Calculated properties

SevenNet-l3i5 (machine-learned potential) run on LaAuZn2In (space group I-4m2) finished: bulk modulus B = 71 GPa